Simulation summary

[GGA-PBEsol] hexagonal NbInS2(11-20) slab in P-6m2, No. 187, slab thickness = 4.9 Å: specific surface energy = 1.2 J/m^2
[vdW-DF3-opt1] NbV2C in Cmcm (remark: doubtful: it includes the strain energy of another functional's geometry): ΔHf = -0.4 eV atom⁻¹
[PBEsol+DMFT] CoCu3Ni in Cm: largest screened d-shell local moment in the paramagnetic phase = 1.337 Bohr magnetons, largest instantaneous d-shell moment m_inst = 1.722 Bohr magnetons, quasiparticle mass renormalisation = 4.444
[GGA-PBEsol] rhombohedral perovskite lanthanum gallate, Eu substitutional on La (Eu_La), 1-in-8 replacement: total spin magnetic moment of the cell = 6 Bohr magnetons, largest single-site spin moment (m_max) = 6.116 Bohr magnetons
[PET-OMat-S+D3(BJ) (machine-learned potential)] hexagonal Ti2Cl3Br3 in P-62m, No. 189, neutral Cl interstitial (Cl_i), 24-site supercell, all Δμ = 0 relative to the elemental phases: defect formation enthalpy ΔHf = 0.0 eV
[PET-OMat-S (machine-learned potential)] monoclinic Hf2ZrVSe8 in P2/m, No. 10, neutral Hf vacancy (Vac_Hf) (site 2 of 2), 24-site supercell, all Δμ = 0 relative to the elemental phases (remark: doubtful: it includes the strain energy of another functional's geometry): defect formation enthalpy ΔHf = 6.8 eV
[r²SCAN] In2GaAlO6 in P1, neutral O interstitial, 30-atom cell: largest atomic shift in the host crystal = 0.803 Å
[GGA-PBEsol] triclinic YCu3P2 in P-1, No. 2, neutral P vacancy (V_P) (5-fold site), 24-site supercell, all Δμ = 0 relative to the elemental phases: defect formation enthalpy ΔHf = 1.3 eV
[HSE] Rb2LaBiSe4 in P2/m, Zn substituting for Bi, 1 in 4: energy of substitution = 1.2 eV
[HISS] monoclinic Mo2As3 in C2/m, No. 12: calculated bandgap energy = 0.0 eV
[r2SCAN+D3(BJ)] orthorhombic La2ScRh4Ge3 in C222, No. 21, Ga substitutional on Ge (Ga_Ge) (8-fold site), 1-in-9 replacement: density of states within about 0.4 eV of the Fermi energy = 0.578 states/eV per atom
[GGA-PBEsol] hexagonal SrTa4O11 in P6322, No. 182, Mg substitutional on Ta (Mg_Ta) (site 2 of 2), 1-in-8 replacement: total spin magnetic moment of the cell = 3 Bohr magnetons, largest single-site spin moment (m_max) = 0.636 Bohr magnetons